{"formula": "CaFeO3", "sg": "Pnma, #62", "case": "(100) surface plane, thickness t = 10.5 Å", "xc": "r²SCAN+rVV10", "E_vac − EF [eV]": 5.84}
{"formula": "stibnite Sb2S3", "sg": "Pnma, #62", "case": "Pb on the Sb site (PbSb) (3-fold site), 1 in every 16 substituted", "xc": "vdW-DF3-opt1", "remark": "doubtful: it includes the strain energy of another functional's geometry", "substitutional energy [eV]": 0.26}
{"formula": "Cu2HfSe3", "sg": "C2/m, #12", "case": "(110) surface plane, thickness t = 11.2 Å", "xc": "r2SCAN", "electron affinity (EA) [eV]": 4.45}
{"formula": "VCrRh10", "sg": "Cm, #8", "xc": "SevenNet-0 (machine-learned potential)", "mixing energy relative to CrRh5 and VRh5 in the P-62m structure [meV/atom]": 5.004}
{"formula": "Sn2PtSe6", "sg": "P-31m, #162", "case": "neutral F in an interstitial position (F(i)), 27 atoms/cell", "xc": "r²SCAN+rVV10", "maximum host-atom displacement [Å]": 1.009}
{"formula": "SrPdAl3", "sg": "I4mm, #107", "case": "(100) surface plane, thickness t = 10.8 Å", "xc": "optB86b-vdW", "E_vac − EF [eV]": 3.88}
{"formula": "TiTe2", "sg": "P63mc, #186", "xc": "r²SCAN+D3(BJ)", "remark": "doubtful", "average DOS within approximately ±0.4 eV of the Fermi level [states/eV per atom]": 0.430}
{"formula": "Yb4H4Br3Cl", "sg": "I4mm, #107", "xc": "HSE06", "calculated bandgap [eV]": 2.89}